Calculated properties

formula, case, theory, remark, vacuum level of the positively polarized surface relative to the negatively polarized surface [eV]
a free-standing (111) film of 5 cation layers cut from rhombohedral (R3) HfO2, "indexed on a 5.1 × 5.1 × 5.1 Å cell, with 1 HF taken up on each face per 44 Å² cell, faces named by its polarization as cut", r2SCAN+rVV10, "not checked against measurements; the film left that phase as it relaxed, and what it became depends on the search; sensitive to the arrangement of H", 0.00